Calculated properties

Q: What does r²SCAN+rVV10 give for a (001)-oriented surface of ordered GeSe0.25S0.75 (Pm) (terminated by Se over Ge, from the bulk band edges)?
A: The EA is 4.04 eV.

Q: What does DFT (r2SCAN) give for a (001)-oriented surface of BaIn2O4 (P2_1/c) (terminated by O over BaIn2O2, from the bulk band edges)?
A: The EA is 3.67 eV.

Task: estimate the hybrid DFT (HSE06) result for a (10-10)-oriented surface of AgCuGa2O4 (P-6m2) (terminated by AgO2 over 2 Ga, from the bulk band edges).
Answer: EA 3.99 eV

Q: What does hybrid DFT (HSE06) give for the (11-20) surface of rhombohedral LaFeO3 (R-3c) (ending in 2 O over O, from the bulk band edges)?
A: The EA is 2.80 eV.

Task: estimate the hybrid DFT (HSE06) result for a (011)-oriented surface of tin thiohypodiphosphate (Sn2P2S6) (P2_1/c) (terminated by SnS over 2 S, from the bulk band edges).
Answer: EA 3.81 eV

Q: What does hybrid DFT (HSE06) give for a (001)-oriented surface of BaMg2(BO3)2 (P-1) (terminated by MgO over B, from the bulk band edges)?
A: The EA is 0.79 eV.

Task: estimate the hybrid DFT (HSE06) result for a (10-12)-oriented surface of β-Zr2N2S (terminated by Zr over N, from the bulk band edges).
Answer: EA 2.33 eV

Q: What does DFT (r2SCAN) give for a (001)-oriented surface of lead zirconate (PbZrO3) (Pbam) (terminated by Pb2O2 over 2 O, from the bulk band edges)?
A: The EA is 1.55 eV.

Q: What does hybrid DFT (HSE06) give for a (001)-oriented surface of BaY2Si2O7F2 (P-1) (terminated by Y over F, from the bulk band edges)?
A: The EA is 0.07 eV.

Task: estimate the DFT (r2SCAN) result for the (101) surface of CuIrSiS4 (Imma) (ending in half a plane of Si over Cu, from the bulk band edges).
Answer: EA 4.15 eV

Q: What does hybrid DFT (HSE06) give for a (111)-oriented surface of tungsten dinitride (WN2) (Fd-3m) (terminated by half a plane of N over W, from the bulk band edges)?
A: The EA is 5.07 eV.

Task: estimate the hybrid DFT (HSE06) result for a (110)-oriented surface of La2AgF8 (C2/m) (terminated by F over Ag, from the bulk band edges).
Answer: EA 5.18 eV

Task: estimate the hybrid DFT (HSE06) result for the (112) surface of SrZnF4 (I41/a) (ending in F over 2 F, from the bulk band edges).
Answer: EA 2.59 eV

Task: estimate the r²SCAN+rVV10 result for a (111)-oriented surface of cubic cesium germanium bromide (Pm-3m) (terminated by half a plane of Ge over CsBr3, from the bulk band edges).
Answer: EA 3.48 eV

Q: What does DFT (r2SCAN) give for the (210) surface of CsRb2SiF7 (P4/mbm) (ending in CsF (out of CsSiF) over 2 F, Rb, F, Rb, Si (out of CsSiF), F and F, from the bulk band edges)?
A: The EA is -0.86 eV.

Q: What does r²SCAN+U give for a (100)-oriented surface of SrNi2V2O8 (I4_1cd) (terminated by V over O, from the bulk band edges)?
A: The EA is 3.91 eV.

Q: What does DFT (r2SCAN) give for a (10-12)-oriented surface of AgScS2 (P-3m1) (terminated by S over AgSc, from the bulk band edges)?
A: The EA is 4.45 eV.

Q: What does DFT (r2SCAN) give for the (213) surface of BaCe2FeS5 (I4/mcm) (ending in BaFeS over Ce, from the bulk band edges)?
A: The EA is 3.17 eV.

Task: estimate the DFT (r2SCAN) result for a (10-10)-oriented surface of trigonal yttrium oxysulfide (terminated by half a plane of S over YO, from the bulk band edges).
Answer: EA 2.83 eV

Task: estimate the hybrid DFT (HSE06) result for a (110)-oriented surface of elpasolite Rb2KFeF6 (terminated by 2 F over Rb2KFeF2, from the bulk band edges).
Answer: EA 2.85 eV

Task: estimate the hybrid DFT (HSE06) result for the (310) surface of ZnCN2 (I-42d) (ending in Zn over N, half a plane of C2N4, C, Zn, N and Zn, from the bulk band edges).
Answer: EA 1.78 eV

In the lab, BaSnO3 (Pm-3m) shows an electron affinity of 3.91 eV.
Task: estimate the hybrid DFT (HSE06) result for a (100)-oriented surface of cubic barium stannate (Pm-3m) (terminated by BaO over SnO2, from the bulk band edges).
Answer: EA 2.24 eV

Q: What does hybrid DFT (HSE06) give for a (010)-oriented surface of Ba2YInTe5 (Cmc2_1) (terminated by Te over Te, from the bulk band edges)?
A: The EA is 4.38 eV.

Q: What does hybrid DFT (HSE06) give for a (331)-oriented surface of rubidium hexafluorosilicate (Rb2SiF6) (Fm-3m) (terminated by 2 F over Rb, from the bulk band edges)?
A: The EA is 0.29 eV.